DFT results

PET-OMat-S (machine-learned potential) predicts that chalcopyrite CuGaS2 (I-42d) has a shear modulus (Hill average) of 35.27 GPa, a Young's modulus (Hill average) of 91.55 GPa, an elastic constant C11 of 104.3 GPa, an elastic constant C12 of 61.38 GPa, an elastic constant C13 of 61.11 GPa and an elastic constant C33 of 103.3 GPa.
Stillinger-Weber (force field) gives Zn7S3Te4 (R3m) a shear modulus (Hill average) of 34.05 GPa, a Young's modulus (Hill average) of 90.95 GPa, an elastic constant C11 of 166.5 GPa, an elastic constant C12 of 82.29 GPa, an elastic constant C13 of 58.41 GPa and an elastic constant C33 of 118.7 GPa.
MACE-MPA-0 (machine-learned potential) gives PtCu₅Co₄ (P3m1) a shear modulus (Hill average) of 63.47 GPa, a Young's modulus (Hill average) of 168.5 GPa, an elastic constant C11 of 278.2 GPa, an elastic constant C12 of 145.4 GPa, an elastic constant C13 of 86.92 GPa and an elastic constant C33 of 272.6 GPa.
MACE-MPA-0 (machine-learned potential) predicts that ZrCu6Al (P4/mmm) (on the lattice of ZrPt6Al) has a shear modulus (Hill average) of 20.17 GPa, a Young's modulus (Hill average) of 54.33 GPa, an elastic constant C11 of 80.76 GPa, an elastic constant C12 of 51.30 GPa, an elastic constant C13 of 49.26 GPa and an elastic constant C33 of 72.28 GPa.
PET-OMat-S (machine-learned potential) gives CoPt₆Ni (P4/mmm) a shear modulus (Hill average) of 78.36 GPa, a Young's modulus (Hill average) of 210.0 GPa, an elastic constant C11 of 292.5 GPa, an elastic constant C12 of 182.0 GPa, an elastic constant C13 of 181.0 GPa and an elastic constant C33 of 294.0 GPa.
EAM (force field) predicts that Pd5Pt4 (C2/m) has a shear modulus (Hill average) of 64.71 GPa, a Young's modulus (Hill average) of 179.7 GPa, a Poisson's ratio (Hill average) of 0.388, a longitudinal speed of sound in a polycrystal of 4.634 km/s, a transverse speed of sound in a polycrystal of 1.982 km/s and an elastic Debye temperature of 272.2 K.
SevenNet-l3i5 (machine-learned potential) predicts that RbNiF₆ (R3̄m) has a shear modulus (Hill average) of 10.70 GPa, a Young's modulus (Hill average) of 28.84 GPa, an elastic constant C11 of 54.76 GPa, an elastic constant C12 of 24.18 GPa, an elastic constant C13 of 17.61 GPa and an elastic constant C33 of 55.78 GPa.
vdW-DF gives Cd2HgS2Se (Imm2) a shear modulus (Hill average) of 12.35 GPa, a Young's modulus (Hill average) of 33.97 GPa, a Poisson's ratio (Hill average) of 0.375, a longitudinal speed of sound in a polycrystal of 3.380 km/s and a transverse speed of sound in a polycrystal of 1.511 km/s.